[DFT-PBEsol] rutile-phase TiO2 doped substitutionally with 1 Sc in place of Ti and interstitially with 1 Li per 8 formula units, lowest-energy arrangement identified, zero stress, space group P1, ideal rutile cell setting with a ≤ b (remark: the same calculation in r2SCAN+rVV10 missed its lab check; functionals disagree on whether it's polar; the cell is polar, so this may be a frozen ferroelectric's response; undoped rutile TiO2 comes out much too soft): soft-mode frequency along the a axis = 50 1/cm, soft-mode wavenumber along b = 50 1/cm, soft-mode frequency along the c axis = 111 1/cm, soft-mode fraction of the ionic dielectric constant along a = 0.36, proportion of the ionic dielectric response along b arising from the soft phonon = 0.19, fractional soft-mode contribution to ε_ion along c = 0.36
[DFT-PBEsol] rutile-phase TiO2 containing 2 Al in place of Ti and 1 vacant O site per 16 formula units, most stable candidate in the search, 0% biaxially strained (110) layer with Cm symmetry, rutile prototype axes with b ≥ a (remark: the same calculation in r2SCAN+rVV10 missed its lab check; functionals disagree on whether it's polar; for one orientation of the dopants; the cell is polar, so this may be a frozen ferroelectric's response; r2SCAN+rVV10 missed a lab check of how strain shifts anatase's soft mode; undoped rutile TiO2 comes out much too soft): soft-mode frequency along the a axis = 65 1/cm, soft-mode wavenumber along b = 65 1/cm, soft-mode frequency along the c axis = 65 1/cm, soft-mode fraction of the ionic dielectric constant along a = 0.24, proportion of the ionic dielectric response along b arising from the soft phonon = 0.24, fractional soft-mode contribution to ε_ion along c = 0.43
[r²SCAN+rVV10] (111)-oriented SrTiO3/SrZrO3 perovskite superlattice, cation planes per layer: 1/1, stress: 0, space group: P21/c, axes: pseudocubic, a ≤ b ≤ c (remark: this method missed its lab check; omits the quantum motion that keeps real SrTiO3 non-polar): soft-mode frequency along the a axis = 134 1/cm, soft-mode wavenumber along b = 131 1/cm, soft-mode frequency along the c axis = 131 1/cm, soft-mode fraction of the ionic dielectric constant along a = 0.31, proportion of the ionic dielectric response along b arising from the soft phonon = 0.21, fractional soft-mode contribution to ε_ion along c = 0.21
[r²SCAN+rVV10] perovskite-phase CaTiO3 with Sn occupying 6 of the Ti sites in 8 formula units, single stress-free SQS cell, P21, axes apc ≤ bpc ≤ cpc (remark: this method missed its lab check): soft-mode frequency along the a axis = 123 1/cm, soft-mode wavenumber along b = 207 1/cm, soft-mode frequency along the c axis = 212 1/cm, soft-mode fraction of the ionic dielectric constant along a = 0.16, proportion of the ionic dielectric response along b arising from the soft phonon = 0.10, fractional soft-mode contribution to ε_ion along c = 0.16
[DFT (LDA)] perovskite-type BaSnO3, unstressed I4/mcm structure, pseudo-cubic axes ordered a ≤ b ≤ c (remark: the same calculation in r2SCAN+rVV10 missed its lab check; its symmetry isn't settled): soft-mode frequency along the a axis = 130 1/cm, soft-mode wavenumber along b = 130 1/cm, soft-mode frequency along the c axis = 131 1/cm, soft-mode fraction of the ionic dielectric constant along a = 0.37, proportion of the ionic dielectric response along b arising from the soft phonon = 0.37, fractional soft-mode contribution to ε_ion along c = 0.36
[DFT (LDA)] perovskite SrTiO3 supercell of 8 formula units with 1 Ti replaced by Y and another 1 by Ta, most favorable arrangement found, cell and ions relaxed, space group P1, referred to pseudo-cubic axes a ≤ b ≤ c (remark: the same calculation in r2SCAN+rVV10 missed its lab check; the cell is polar, so this may be a frozen ferroelectric's response; omits the quantum motion that keeps real SrTiO3 non-polar): soft-mode frequency along the a axis = 60 1/cm, soft-mode wavenumber along b = 198 1/cm, soft-mode frequency along the c axis = 153 1/cm, soft-mode fraction of the ionic dielectric constant along a = 0.14, proportion of the ionic dielectric response along b arising from the soft phonon = 0.23, fractional soft-mode contribution to ε_ion along c = 0.19
[DFT (LDA)] rutile-phase TiO2 containing 1 Mg in place of Ti and 1 vacant O site per 8 formula units, lowest-energy config. found, (110) film strained to match MoO2, s.g. P1, ideal rutile axes a ≤ b (remark: the same calculation in r2SCAN+rVV10 missed its lab check; for one orientation of the dopants; the cell is polar, so this may be a frozen ferroelectric's response; r2SCAN+rVV10 missed a lab check of how strain shifts anatase's soft mode; undoped rutile TiO2 comes out much too soft): soft-mode frequency along the a axis = 117 1/cm, soft-mode wavenumber along b = 117 1/cm, soft-mode frequency along the c axis = 156 1/cm, soft-mode fraction of the ionic dielectric constant along a = 0.15, proportion of the ionic dielectric response along b arising from the soft phonon = 0.15, fractional soft-mode contribution to ε_ion along c = 0.22
[DFT-PBEsol] perovskite-phase SrZrO3 with Ca occupying 4 of the Sr sites in 8 formula units, unstressed Pm structure, one quasi-random configuration, a ≤ b ≤ c in pseudocubic notation (remark: the same calculation in r2SCAN+rVV10 missed its lab check; the perovskite cell's tilts and polarity may come from its cation order; the cell is polar, so this may be a frozen ferroelectric's response): soft-mode frequency along the a axis = 59 1/cm, soft-mode wavenumber along b = 158 1/cm, soft-mode frequency along the c axis = 172 1/cm, soft-mode fraction of the ionic dielectric constant along a = 0.12, proportion of the ionic dielectric response along b arising from the soft phonon = 0.15, fractional soft-mode contribution to ε_ion along c = 0.11